Hf2Pd3Zn2 (C2/m) by r2SCAN → bulk modulus B0 132 GPa
Sc₃NiZn₂ (Cmmm, orthorhombic) by r2SCAN → bulk modulus B0 91 GPa
Y₂Ni₄AsP₃ (P4̄m2, tetragonal) by r2SCAN → bulk modulus B0 150 GPa
CeGaO3 (Pnma) by r2SCAN+U → bulk modulus B0 182 GPa
C3H4N4 (P-1) by r2SCAN+rVV10 → bulk modulus B0 18 GPa
LiCoF₄ (P2₁/c, monoclinic) by r2SCAN+U → bulk modulus B0 69 GPa
Nb₂SeS₃ (P3m1, trigonal) by r2SCAN+rVV10 → bulk modulus B0 50 GPa
AgCuNiF₆ (P3̄1c, trigonal) by r2SCAN+U → bulk modulus B0 70 GPa
Mg₅ZnIn (P4/mmm, tetragonal) by r2SCAN → bulk modulus B0 43 GPa
Y₂Zr₂O₇ (yttrium zirconate) (Fd3̄m, cubic) by r2SCAN → bulk modulus B0 177 GPa
Sr₃LaV₄O₁₂ (I4/m, tetragonal) by r2SCAN+U → bulk modulus B0 187 GPa
Nb6MnRh (Pm-3) by r2SCAN → bulk modulus B0 183 GPa